DFT results

[PBE0-D3(BJ)/SMD//B3LYP-D4] aqueous Si–Ge oxidation reaction between H₂SO₅ and the SiH(GeH₃)₂–GeH₃ molecular cluster model of SiGe, 3 extra waters included explicitly, relative to the preassociated etchant at 1 M, single-step oxidation path (remark: this method missed its lab check): free energy of the pre-reaction complex with respect to the isolated reactants at 25 °C = 34.2 kJ/mol, Gibbs energy of the transition state relative to the separated reactants (Si-O forms, Ge-O forms, Si-Ge breaks, O-O breaks and 2 H transfers, 25 °C) = 127.4 kJ/mol, Gibbs free energy of the product complex relative to the separated reactants at 25 °C = -379.9 kJ/mol
[PBEsol on HSE06 geometries] 4H-carborundum in P6₃mc, Mg-P pair (Mg_Si–P_C), 4H polytype, charge 0, spin 1/2, on the quasi-cubic site of C and the quasi-cubic site of Si, about Cs symmetry, nucleus: Si with 4 C at 1.85 to 1.89 Å, 1.85 Å from the atom with the most spin, mean of 2 alike: spin-up minus spin-down electron count in the atom's Voronoi cell = 0.006 electrons
[HSE06] interstitial H near the Si₂N₂O/Si(001) interface, host a-Si₂N₂O, depth from interface 2: 0.4 Å, bonded neighbors: 1 N at q = +1, 1 N at q = -1 (remark: one site in one model; one charge is only metastable; the H stays a proton, with its electrons on the stack's own atoms; this method missed its lab check; includes rebonding): mass-weighted distortion ΔQ (+1/-1) = 11.2 amu^½ Å
[r²SCAN+rVV10] Ir(111) with a (2×2) O adlayer at quarter-monolayer coverage in fcc hollows, gain peak (mostly the C-H stretch of CH bonded to two C and Ir) in the infrared difference spectrum (after less before, reacting groups only, field normal to the surface, 20 cm-1 line width) of the step RuCp2 → Ru(C5H5)* + C5H5*, A_cell = 1.0 nm² (remark: not checked against measurements; the product may have lower forms): per-cell gain in infrared absorption intensity, given as that of one equally tall line = 1.3 km/mol
[r²SCAN+rVV10] clean r-TiO₂(110), reaction InMe3 → InMe2* + Me* (dissociative adsorption), lateral cell area of 1.15 nm² (remark: sensitive to the slab's thickness): Bader atomic charge Q(Ti) of the reacting atom in the transition-state structure = 2.31 e, Bader atomic charge Q(O) of the reacting atom in the transition-state structure = -1.17 e, Bader atomic charge Q(In) of the reacting atom in the transition-state structure = 1.32 e, Bader atomic charge Q(C) of the reacting atom in the transition-state structure = -0.50 e
[RPBE on r²SCAN+rVV10 geometries] shorted metal-ferroelectric-metal structure of Pca2_1 Hf₀.₅Zr₀.₅O₂(001) with Mo(110) as top and bottom electrodes, 8 cation monolayers, chemically ordered alloy, epitaxially strained bcc Mo, ideal abrupt monodomain, nonpolar reference cubic fluorite, Ta substituted for the electrode metal in the plane next to the film at the top interface, P pointing into the top interface (remark: not checked against measurements): top-interface electron barrier change from the unmodified interface = -0.26 eV
[RPBE//rev-vdW-DF2] SiHCl₃* → SiCl₃* + H* over Si-terminated tetragonal WSi₂(112) in the presence of 9.6 CO per nm², lateral cell area: 1.24 nm² (remark: the layer has a lower arrangement that the search missed; the barrier may be far too high, as the path may not begin at the reactant's lowest pose; the saddle has no imaginary mode on a rigid slab; a structure isn't fully relaxed; the surface itself rearranges; counts from the reactant's rearranged layer; the top may be too high, as its layer is in a higher form than the reactant's; the search may have missed a lower arrangement of the layer; may include a further rebuilding of the surface; the layer is metastable; the saddle is mainly another motion than the bond's breaking): apparent activation energy relative to the gas-phase reactant = 2.06 eV, transition-state energy relative to that on the clean surface, both referenced to the gas phase = 1.20 eV
[rev-vdW-DF2] Zr(CH3)F3 adsorbed on Al-terminated D023-ZrAl3(110): maximum Zr-F bond length within the adsorbate = 2.13 angstrom
[RPBE on r²SCAN geometries] Si(100)-(2×1) surface with all dimers doubly occupied by H (one per dimer atom), recoil ejection of SiH from the surface, SiH fragment given one common velocity, bound to the surface by 3 Si-Si bonds with its Si 1.39 Å lower than the top atom of the slab, 50° off the outward normal along a random unobstructed azimuth, 1.18 nm² lateral cell, 0 K (remark: the same calculation in r2SCAN missed its lab check on differences between elements' cohesive energies): energy to remove a neutral SiH fragment to infinity without any relaxation = 6.42 eV
[PBEsol] a 4-atom Fe cluster on bare β-Si3N4(0001), lowest form found, unreacted with the surface (remark: the same calculation in r2SCAN+rVV10 missed its lab check; an atom lies within the surface; includes a change of depth between the clusters; the surface is metastable, as it has a lower form): energy cost of splitting off one atom as an isolated adatom = 0.02 eV
[HSE06-D3//r²SCAN+rVV10] SiH2(NHtBu)2 adsorbed on GaN(0001), with OH on three in four of the top Ga atoms and H2O on the rest, intact molecule, surface coverage 0.95 nm^-2 (remark: not checked against measurements; the slab has an unscreened polarization field; the surface is metastable, as it has a lower form): adsorption energy, negative when adsorption is favourable = -0.90 eV
[harmonic transition-state theory on r²SCAN+rVV10//rev-vdW-DF2] SiH₂Cl₂(a) → SiHCl₂(a) + H(a) on Si-terminated Mo₃Si(110) predosed to a coverage of 14.8 F atoms/nm², lateral cell area: 1.35 nm² (remark: the same calculation in rev-vdW-DF2 missed its lab check on clean surfaces' barriers; the surface itself rearranges; the layer rearranges into a higher form than its reference, and a lower one may exist; the layer rearranges into a lower form than its reference; the layer has a lower arrangement that the search missed; counts from the reactant's rearranged layer; may include a further rebuilding of the surface): log10 kb (s⁻¹ per site, unit coverages) at 300 °C = -2.2
[HISS] aluminium nitride, Ga-vacancy pair (Ga_Al–V_N), spin state with total moment 0 μB for defect charge +3 and 1 μB for defect charge +2: total mass-weighted distortion ΔQ (+3/+2) = 2.91 amu^½ Å, ΔR_max between charge states +3 and +2 = 0.25 angstrom
[r²SCAN+rVV10] amorphous InGaZnO₄ surface with 6.9 OH groups per nm², band of the Ga-O stretch of OH bonded to Ga (2 modes per cell) at the reacting site after the step O-HfCl3* + H2O → O-HfCl2(OH)* + HCl (earlier: HfCl4 binds at O-H and loses Cl as HCl), A_cell = 1.2 nm² (remark: not checked against measurements; one small patch, and a learned potential made the glass; other bonds also changed, which the equation doesn't show; the product may have lower forms): integrated IR absorption intensity per cell, polarised along the surface normal = 18 km/mol
[r²SCAN] HfSiO4 in I41/amd, N on O's site next to Ti on Hf's site, charge -1: net Bader charge of one oxygen atom located 2.2 Å from the centre of the defect = -1.46 e, ⟨q_Bader⟩ over 4 O atoms at 2.4 Å from the defect centre = -1.46 e, net Bader charge of one silicon atom located 2.5 Å from the centre of the defect = 3.15 e, net Bader charge of one hafnium atom located 2.7 Å from the centre of the defect = 2.70 e, net Bader charge of one oxygen atom located 3.1 Å from the centre of the defect = -1.48 e, net Bader charge of one oxygen atom located 3.2 Å from the centre of the defect = -1.48 e
[LAK on r²SCAN geometries] In-Ga-O in the amorphous phase (In:Ga at. ratio 3:1), O atom (bonded to 4 In; 3.20 Å from the defect) at an O vacancy holding two H (charge +2; as one H on metal and a hydroxyl; the missing O was bonded to 4 In; nearest metals In at 2.2 Å, In at 2.2 Å, In at 2.2 Å, In at 2.7 Å and In at 3.8 Å) (remark: such values missed their lab check; a learned potential made the glass): nuclear quadrupole coupling constant C_Q of ¹⁷O = -2.28 MHz